Computed values

Crystal, Symmetry, Theory, Remark, Energy of mixing from LiSr4B3N6 and LiBa4B3N6 in the Im-3m structure [meV/atom]
LiBa2Sr2B3N6, Fmmm, GGA-PBEsol, doubtful: the cell and its end members may not have kept one structure, -2.475